With DFT (PBEsol), we obtain for InAlSb2 (Cm) (+1% [001] uniaxial strain) a lattice parameter a of 16.58 Å, a cell length b of 4.463 Å, a cell length c of 10.78 Å, a crystal density of 5.009 g cm⁻³, an avg. NN distance r_NN of 2.710 Å and a shortest Sb–neighbor distance in the first coordination shell of 2.648 Å.